Computed values

r²SCAN+rVV10 predicts that the etch step (*N)2(*NH)SiF + HF(g) + HF(g) → (*N)2SiF2···*NH2 + HF(g) (HF adding across the Si-N back bond (to *NH), with a second HF as the proton's relay) on β-phase Si3N4 (0001) surface functionalized with OH at 6.0 groups/nm² and NH at 6.0 groups/nm² (1.50 nm² cell) (remark: one edge is a state of the slab's back; the surface is metastable, as it has a lower form) has a pre-reaction highest occupied energy level of the slab with respect to vacuum of -6.56 eV, a slab conduction band minimum (CBM) including surface states, relative to vacuum, before reaction of -1.94 eV, a highest occupied energy level of the slab relative to vacuum after the reaction step and removal of any gaseous product of -6.18 eV and a slab LUMO energy vs. vacuum after reaction, with any gas-phase product removed of -1.60 eV.
HSE06 on r²SCAN geometries predicts that an O atom (neighbours Ga at 1.79 Å (which has 3 O), Zn at 1.94 Å (4 O), Zn at 1.95 Å (4 O); 3.01 Å from the defect) at an O vacancy (charge +1; the missing O was bonded to 2 Ga and 1 Zn; nearest metals Ga at 1.7 Å, Zn at 1.9 Å, In at 2.8 Å, Ga at 2.8 Å and In at 3.4 Å) in glassy InGaZnO4 (remark: a learned potential made the glass; this form is never the stable one in HSE06) has a spin-up minus spin-down s-electron count in the atomic PAW sphere of 0.005 electrons and a p contribution to the atom's net spin in its projector augmented-wave (PAW) sphere of 0.062 electrons.